First-principles data

According to rev-vdW-DF2, the reaction MoH2(EtCp)2* → MoH(EtCp)2* + H* on Mo(110) precovered with 1.7 (EtCp) per nm² (cell cross-section 1.75 nm^2) has a Mo–H distance in the transition state, breaking bond of 2.44 Å, an imaginary frequency of the transition state (magnitude, rigid slab) of 281 cm-1, a net QTAIM charge on the adsorbate in the transition state of -1.85 e and a ΔE_ZPE‡ for the forward reaction of -0.05 eV.